Computed values

Within SevenNet-l3i5 (machine-learned potential), Al$_6$As$_2$PSb$_3$ in Cm is found to have a volume of 26 Å³ per atom.
GeSc$_2$Te$_4$ in I$\bar{4}$m2 was studied in PET-OMat-S (machine-learned potential), where its volume equals 29 Å³ per atom.
AgSb2AlSe5 in P3m1 was studied in rev-vdW-DF2, where its volume equals 24 Å³ per atom.
Pb$_2$ZrTiO$_6$ in Amm2 was studied in MACE-MPA-0 (machine-learned potential), where its volume equals 15 Å³ per atom.